Computed values

BaAu₂(SO₄)₂ [Ccce] by r2SCAN+rVV10 => density 6.16 g/cm³, cohesive energy 4.48 eV/atom